Simulation summary

[HSE06 ΔSCF on HSE06+D3(BJ) geometries] non-crystalline HfO2 on top of a single MoS2 monolayer, O atom (bonded to 3 Hf at 2.01 to 2.15 Å; 2.4 Å from the defect's centre; 6.5 Å into the amorphous HfO2 from the other interface) at an O vacancy (charge +2; 5.1 Å into the amorphous HfO2 from the interface) in a stack (remark: atoms' shifts narrowly missed their lab check; one small model of the interface; includes a wider rearrangement of the stack): O 1s chemical shift relative to the same atom in the absence of the defect = 0.84 eV
[PBEsol ΔSCF on r2SCAN+rVV10 geometries] clean GaAs(110), O atom (in OH; bonded to H, and to Ga of the surface) of the adsorbed product of the step H2O → OH* + H* (H2O dissociates at a bond to H), coverage 0.74 per nm² (remark: not checked against measurements; the product may have lower forms): ΔEB(O 1s) relative to O bound to 2 H in H2O(g) = -4.70 eV
[r2SCAN ΔSCF on HSE06 geometries] amorphous HfO2 with an amorphous La2O3 overlayer, O atom (bonded to 4 La at 2.25 to 3.14 Å; 6.3 Å from the defect's centre; 4.9 Å into the amorphous La2O3 from the other interface) at an O vacancy (charge +1; spin moment 1 μB; 3.5 Å into the amorphous La2O3 from the interface) in a stack (remark: atoms' shifts narrowly missed their lab check; one small model of the interface; the mean of any spin-split line): O 1s chemical shift relative to the same atom in the absence of the defect = 0.08 eV
[HSE06 ΔSCF on r2SCAN+rVV10 geometries] Si(100)-(2×1), with one NH2 and one H on each dimer, and every NH2 on the same side of the row, O atom (bonded to C and Al; accepting an H bond from N) of intact adsorbed AlMe2(OiPr), coverage 0.85 per nm² (remark: not checked against measurements): chemical shift ΔEb of the O 1s photoelectron line, taking O attached to C and Al in gas-phase AlMe₂(OiPr) as zero = -2.13 eV
[LAK ΔSCF on r2SCAN geometries] amorphous In-Ga-Zn oxide (In:Ga:Zn = 3:1:1), O atom (neighbours Zn at 2.06 Å (which has 4 O), In at 2.14 Å (6 O), In at 2.20 Å (5 O), In at 2.22 Å (5 O); 2.68 Å from the defect) at an O vacancy (charge +2; the missing O was bonded to 2 In and 2 Zn; nearest metals Zn at 2.2 Å, In at 2.5 Å, Zn at 2.6 Å, In at 2.7 Å and Zn at 3.6 Å) (remark: not checked against measurements; a learned potential made the glass; without the cell's charged background, about 0.2 eV higher per unit of positive charge): O 1s binding energy relative to the average for oxygen in the defect-free film = 0.54 eV
[r2SCAN ΔSCF on HSE06 geometries] HfO2/SiO2/strained-Si0.75Ge0.25(001) stack (Si in-plane lattice parameter), O atom (bonded to 2 Si at 1.62 to 1.63 Å with an angle of 149°; 2.7 Å from the defect's centre; at the Si0.75Ge0.25/SiO2 interface at the channel's lower face) at a Si dangling bond (backed by two Ge and one O) with added CH3 (charge 0; 1.1 Å into the amorphous SiO2 from the Si0.75Ge0.25/SiO2 interface at the channel's lower face) in a stack (remark: atoms' shifts narrowly missed their lab check; one small model of the interface; the alloy is an ordered stand-in): O 1s XPS peak shift on the binding-energy scale, measured from the mean position inside the defect-free amorphous SiO2 covering the top of the channel = -1.28 eV
[r2SCAN ΔSCF] amorphous In-Ga-Zn oxide (In:Ga:Zn = 10:1:1), O atom (neighbours Ga at 1.85 Å (which has 4 O), Zn at 1.96 Å (4 O), In at 2.17 Å (6 O), In at 2.43 Å (4 O); 3.01 Å from the defect) at an O vacancy with one H 2.5 Å away (charge -1; as H on metal; the missing O was bonded to 3 In and 1 Ga; the metals nearest to the vacant site are Ga at 1.6 Å, In at 2.1 Å, In at 2.2 Å, In at 2.4 Å and In at 3.6 Å) (remark: not checked against measurements; a learned potential made the glass; the structure isn't a minimum in HSE06; metals trap two of the electrons, and in HSE06 such forms are almost never as stable as charge +1; without the cell's charged background, about 0.2 eV higher per unit of positive charge): O 1s binding energy relative to the average for oxygen in the defect-free film = 0.23 eV
[PBEsol ΔSCF on r2SCAN+rVV10 geometries] hydroxylated hexagonal La2O3(0001), with 10.0 OH per nm², surface O atom (bonded to 3 La, and to Al of the adsorbate; 0.3 Å below the adsorbate-free surface's top heavy atom) beside the adsorbed product of the step O-AlCl2* + H2O → O-AlCl(OH)* + HCl (earlier: AlCl3 monomer binds at O-H and loses Cl as HCl), coverage 0.83 per nm² (remark: its lab check passed, but had no case like this; one of several forms of this termination; the surface is metastable, as it has a lower form; the substrate's O line converged slowly; the product may have lower forms; a little less sure, as it converged slowly): O 1s chemical shift referenced to the substrate's own O 1s line = 0.66 eV